{"formula": "bare Ru(0001)", "case": "reaction [C4H9S]* + Al(iBu)3 → iBu* + [C4H9S]Al(iBu)2 (Al(iBu)3 = triisobutylaluminium) at a full inhibitor layer of butanethiol (bound by BuSH → C4H9S* + ½ H2; 5.7 per nm²), less one molecule per cell,, 1.57 nm² cell", "xc": "r²SCAN+rVV10", "remark": "an inhibitor lifts off the surface, over an unknown barrier; an unconfirmed saddle", "atoms-in-molecules (AIM) charge of the reacting Ru atom at the transition state [e]": 0.09, "atoms-in-molecules (AIM) charge of the reacting S atom at the transition state [e]": -0.79, "atoms-in-molecules (AIM) charge of the reacting Al atom at the transition state [e]": 2.29, "atoms-in-molecules (AIM) charge of the reacting C atom at the transition state [e]": -0.49}